CuSnAs2(110) in I-42d, no. 122, 6.2 Å film; MACE-MPA-0 (machine-learned potential); surface energy per unit area: 0.53 J m⁻²
Sc2OSeTe(11-20) in R3m, no. 160, 3.7 Å film; PBEsol; surface energy per unit area: 0.54 J m⁻²
ordered Sc0.75In0.25N(11-20) in R-3m, no. 166, 4.8 Å film; PBE (remark: doubtful: it includes the strain energy of another functional's geometry); surface energy per unit area: 2.50 J m⁻²
R-niobium(V) oxide(100), 12.9 Å film; PET-OMat-S (machine-learned potential); surface energy per unit area: 0.61 J m⁻²
Fe3Co2(010) in Fmmm, no. 69, 3.9 Å film; r2SCAN (remark: doubtful: it includes the strain energy of another functional's geometry); surface energy per unit area: 2.46 J m⁻²
α-Zr in P63/mmc, (11-20) surface, 4.8 Å film; r2SCAN; surface energy per unit area: 1.75 J m⁻²; vs measured: Zr (α (hcp), P63/mmc): mean surface energy 1.9 J/m²
CrSn2(0001) in P6422, no. 181, 9.9 Å film; LDA (remark: doubtful: it includes the strain energy of another functional's geometry); surface energy per unit area: 0.73 J m⁻²
potarite (PdHg), (110) slab, 8.5 Å film; LDA; surface energy per unit area: 1.22 J m⁻²